Computed values

With DFT-HSE06, we obtain for a (110)-oriented surface of Co-Pt-Cu compound CoPtCu [#99] (7.6 Å film) a theoretical band-gap energy of 0.00 eV.
With DFT-r2SCAN, we obtain for the V-W compound VW2 [#139] an a of 3.105 Å and a unit-cell edge length c of 9.281 Å.
Calculations on Si at the Ge position (Si_Ge) (site 2 of 4) in yttrium manganese germanide (Y3Mn2Ge7) [#65] (14.3% Si) with DFT-HSE06 yield a N(E) within ~0.4 eV of EF of 0.396 states/eV per atom.
With optB86b-vdW, we obtain for Pb substituting for Si in Pt2Si [I4/mmm] (1 in 8) (remark: doubtful: it includes the strain energy of another functional's geometry) a substitutional energy of 3.09 eV.
With DFT-HSE06, we obtain for a neutral Pd vacancy (V_Pd) in calcium palladium germanide (Ca6Pd2Ge) [#157] (27-atom cell, from the pure elements) (remark: doubtful: it includes the strain energy of another functional's geometry) a formation energy E_f of 1.65 eV.
With PET-OMAD-S (machine-learned potential), we obtain for the Ca-Pd-Ga compound Ca2Pd6Ga [#12] a bulk modulus B of 111 GPa.
Calculations on molybdenum indium oxide (MoInO4) [#65] with DFT-PBEsol yield a bulk modulus B of 198 GPa.
With WC, we obtain for the Y-Pd-Ga compound Y3Pd2Ga [#123] a N(E) within ~0.4 eV of EF of 0.635 states/eV per atom.
With DFT-PBEsol, we obtain for a (110)-oriented surface of ordered In0.6Al0.4P [#12] (14.1 Å film) a surface energy of 0.81 J m-2.
Calculations on the Ru-Rh-Pd compound RuRh5Pd2 [#139] with DFT (LDA) yield a N(E) within ~0.4 eV of EF of 1.306 states/eV per atom.
Calculations on a neutral Sb vacancy (V_Sb) (next to 2 Se and 4 Te) in a sheet of ordered Sb2Se0.5Te2.5 (20-atom cell, from the pure elements) with DFT-PBEsol yield a formation energy E_f of 1.56 eV.
Calculations on a (110)-oriented surface of Au-Al compound AuAl8 [#139] (12.0 Å film) with GAM (remark: doubtful) yield a N(E) within ~0.2 eV of EF of 0.358 states/eV per atom.
With DFT-HSE06, we obtain for a neutral Se vacancy (V_Se) (site 1 of 3) in a sheet of zirconium tin selenide (ZrSnSe4) (36-atom cell) (remark: doubtful: the run may have ended in a false, metastable or unconverged electronic or spin state) a theoretical max. energy gap near EF of 0.912 eV and a theoretical E_LUMO − E_HOMO of 0.000 eV.
Calculations on ordered Sn0.4Ge0.6S0.2Te0.7Se0.1 [#6] with DFT-r2SCAN (remark: doubtful: it includes the strain energy of another functional's geometry) yield a formation energy referenced to the R3m phases of Sn2Ge3SSe4 and Sn2Ge3STe4 of 9.726 meV per atom.
Calculations on a (010)-oriented surface of cesium ruthenium oxide (Cs4RuO4) [#12] (6.6 Å film) with DFT-HSE06 yield a net magnetization of 0.22 Bohr magnetons per atom.
With DFT-PBEsol, we obtain for the neutral Ba self-interstitial (Ba_i) in barium palladium silver antimonide (Ba2Pd3AgSb4) [#115] (30-atom cell, from the pure elements) a formation energy E_f of 3.28 eV.
With DFT-r2SCAN, we obtain for hafnium chromium aluminum carbide (HfCrAlC) [#187] an a of 3.107 Å and a unit-cell edge length c of 13.60 Å.
With WC, we obtain for the (010) surface of Ga4BNP4 [Cm] (7.2 Å film) an electron affinity χ of 4.07 eV.
Calculations on Si at the As position (Si_As) in strontium bismuth arsenide (Sr5BiAs2) [#69] (1 in 8) with vdW-DF3-opt2 (remark: doubtful: it includes the strain energy of another functional's geometry) yield a substitutional energy of 2.03 eV.
Calculations on ordered CuIn2.5Ga0.5P2S2 [#121] with PET-OMAD-S (machine-learned potential) yield a bulk modulus B of 69 GPa.
With PBEsol+D3(BJ), we obtain for Sn at the In position (Sn_In) in a sheet of InS (indium monosulfide) (1 in 18) a vacuum work function of 4.43 eV.
With vdW-DF3-opt2, we obtain for As at the S position (As_S) (site 2 of 4) in tin tungsten molybdenum sulfide (SnW2MoS8) [#187] (1 in 24) (remark: doubtful: it includes the strain energy of another functional's geometry) a substitutional energy of 1.89 eV.
Calculations on a (11-20)-oriented surface of SrGaSiH [#156] (6.2 Å film) with DFT (LDA) yield a vacuum work function of 4.07 eV.
With DFT-PBEsol, we obtain for the neutral C self-interstitial (C_i) in hafnium indium carbide MAX phase (32-atom cell) a N(E) within ~0.4 eV of EF of 0.361 states/eV per atom.